Computed values

Cu8Cr4Ge7O24 (space group P-3m1, no. 164) | r²SCAN+U | compression modulus: 178 GPa
MnZn2As2 (space group Ibam, no. 72) | r²SCAN | compression modulus: 41 GPa